Calculated properties

| Formula | System | Theory | Remark | Result |
|---|---|---|---|---|
| amorphous multicomponent oxide with In, Ga and Zn cations in a mole ratio of 2:1:1 | 14 O atoms (those within 4 Å of the defect) at an O vacancy (charge +2; the missing O was bonded to 2 In, 1 Ga and 1 Zn; nearest metals Zn at 2.2 Å, Ga at 2.4 Å, In at 2.4 Å, In at 2.6 Å and Zn at 3.5 Å) | r2SCAN | not checked against measurements; a learned potential made the glass; without the cell's charged background, about 0.2 eV higher per unit of positive charge | mean initial-state O 1s binding-energy shift (relative to the same atoms without the defect) 0.30 eV |
| reduced-density amorphous InGaZnO4 (ρ = 5.24 g cm⁻³) | Zn atom (neighbours O at 1.88, 1.88 and 2.07 Å; H at 1.64 Å; nearest metal Zn at 2.78 Å; 1.64 Å from the defect) at an O vacancy holding two H (charge +1; as two H on metals; the missing O was bonded to 2 Ga and 2 Zn; nearest metals Ga at 1.8 Å, Zn at 2.1 Å, Ga at 2.7 Å, Zn at 3.0 Å and Zn at 3.6 Å) | HSE06 on r2SCAN geometries | a learned potential made the glass; the structure isn't a minimum in HSE06; this form is never the stable one in HSE06 | net s spin on the atom (in its PAW sphere) -0.009 electrons; net p spin on the atom (in its PAW sphere) 0.037 electrons; net d spin on the atom (in its PAW sphere) 0.086 electrons |